DFT results

DFT-r2SCAN gives ZrTiGe2O8 [I-4m2] (superlattice period 1 + 1) an E_form of -2.61 eV atom⁻¹.